Calculated properties

## V_O + S near the interface of a-Al$_{2}$O$_{3}$ on a-InGaZnO$_{4}$, 0.6 Å into the a-Al$_{2}$O$_{3}$ from interface 1
DFT-HSE06 results
remark: one site in one model; the passivant doesn't stay bonded at the defect; this method missed its lab check
isotropic S-33 hyperfine coupling constant of the atom with the largest spin density, charge state +3: 17.8 MHz

## an O vacancy with added S near the interface of amorphous Al2O3 on amorphous In3GaZn2O8, 0.4 Å into the amorphous In3GaZn2O8 from interface 1
DFT-HSE06 results
remark: one site in one model; the passivant doesn't stay bonded at the defect; this method missed its lab check
isotropic S-33 hyperfine coupling constant of the atom with the largest spin density, charge state +3: 17.4 MHz

## an O vacancy with added S near the interface of amorphous Al2O3 on amorphous InGa3Zn2O8, 0.7 Å into the amorphous Al2O3 from interface 1
DFT-HSE06 results
remark: one site in one model; this method missed its lab check
isotropic S-33 hyperfine coupling constant of the atom with the largest spin density, charge state +1: 38.2 MHz

## S vacancy with added 2 F near the interface of amorphous SiO2 on monolayer MoS2, 1.5 Å from interface 1, on the MoS$_{2}$ monolayer side
HSE06+D3(BJ) results
remark: one site in one model; this method missed its lab check
isotropic S-33 hyperfine coupling constant of the atom with the largest spin density, charge state +1: 331.2 MHz

## an O vacancy with added S near the interface of amorphous HfO2 on amorphous In3GaZn2O8, 0.1 Å into the amorphous HfO2 from interface 1
DFT-HSE06 results
remark: one site in one model; this method missed its lab check
isotropic S-33 hyperfine coupling constant of the atom with the largest spin density, charge state +3: 43.5 MHz

## V_O + S near the interface of a-HfO$_{2}$ on a-InGaZnO$_{4}$, 0.8 Å into the a-InGaZnO$_{4}$ from interface 1
DFT-HSE06 results
remark: one site in one model; this method missed its lab check
isotropic S-33 hyperfine coupling constant of the atom with the largest spin density, charge state +3: 102.6 MHz

## model 2 of the a-SiO$_{2}$/a-InGaZnO$_{4}$ interface with a nearby O vacancy and added S, 1.3 Å into the a-InGaZnO$_{4}$ from interface 2
DFT-HSE06 results
remark: one site in one model; its depth differs with its charge; this method missed its lab check
isotropic S-33 hyperfine coupling constant of the atom with the largest spin density, charge state +3: 74.6 MHz